DFT (PBEsol) predicts that the point defect V_{Sr}^0 (16-fold site) in Pd5Sr2P2 [P4/mmm, No. 123] (36-atom supercell, referenced to the pure elements) (remark: doubtful) has an E_f of 3.6 eV.
DFT-LDA predicts that the point defect Fe_{Co}^0 (14-fold site) in AlCoFe [P3m1, No. 156] (36-atom supercell, referenced to the pure elements) (remark: doubtful: it includes the strain energy of another functional's geometry) has an E_f of 0.4 eV.
DFT-LDA gives the point defect V_{Si}^0 (site 1 of 2) in CsSiTe3 [Cc, No. 9] (40-atom supercell, referenced to the pure elements) (remark: doubtful: it includes the strain energy of another functional's geometry) an E_f of 1.4 eV.
DFT (PBEsol) predicts that the point defect V_{Al}^0 in copper aluminium diselenide (CuAlSe2) [P4_2/m, No. 84] (32-atom supercell, referenced to the pure elements) (remark: doubtful: the cell, or its vacuum, may be too small for this result) has an E_f of 2.4 eV.
r2SCAN+rVV10 gives the point defect V_{O}^0 (site 1 of 2) in IrSc2O6 [P4_2/mnm, No. 136] (36-atom supercell, referenced to the pure elements) an E_f of 2.8 eV.
r2SCAN meta-GGA gives the point defect V_{Ga}^0 in GaAgPdPt [P4mm, No. 99] (32-atom supercell, referenced to the pure elements) (remark: doubtful) an E_f of 1.7 eV.
DFT (PBEsol) predicts that the point defect V_{Ca}^0 in calcium nitride hydride (Ca2NH) [Fd-3m, No. 227] (32-atom supercell, referenced to the pure elements) has an E_f of 5.1 eV.
DFT (PBEsol) predicts that a neutral Ni vacancy (next to 4 Fe, 4 Ni, 2 Pd and 2 Pt) in Fe3Pt4PdNi4 [Pm] (24-atom cell, from the pure elements) has an E_f of 1.7 eV.
BEEF-vdW predicts that the point defect V_{In}^0 (site 3 of 3) in In6Co [P4/mmm, No. 123] (indium-rich, 28 atoms/cell) (remark: doubtful: it includes the strain energy of another functional's geometry) has an E_f of 0.0 eV.
DFT (PBEsol) predicts that the point defect Ga_{Sb}^0 in GaY8Sb3Te4 [R-3m, No. 166] (32-atom supercell, referenced to the pure elements) has an E_f of 1.5 eV.
r2SCAN+D3(BJ)-ATM+SOC gives a neutral Au vacancy (site 4 of 7) in PdAu14In [Amm2] (32-atom cell, from the pure elements) (remark: doubtful: it includes the strain energy of another functional's geometry) an E_f of 0.5 eV.
PET-OMat-S+D3(BJ) (machine-learned potential) gives the point defect As_{In}^0 (next to 2 As and 2 P) in Ga4In2P3As3 [P1, No. 1] (24-atom supercell, referenced to the pure elements) an E_f of 1.5 eV.
DFT (PBEsol) predicts that a neutral Ga interstitial in ScGa3Al2N6 [R3] (48-atom cell, from the pure elements) has an E_f of 7.0 eV.
DFT (PBEsol) predicts that the point defect V_{Zn}^0 (site 1 of 2) in Zn4CuHf5 [P4/mmm, No. 123] (40-atom supercell, referenced to the pure elements) has an E_f of 1.8 eV.
MS0 predicts that the point defect V_{Te}^0 (site 2 of 4) in InSbSTe2 [P1, No. 1] (30-atom supercell, referenced to the pure elements) (remark: doubtful: it includes the strain energy of another functional's geometry) has an E_f of 0.9 eV.
r2SCAN meta-GGA predicts that the point defect Hg_{i}^0 in HgNa2Br4 [Cmmm, No. 65] (28-atom supercell, referenced to the pure elements) has an E_f of 0.6 eV.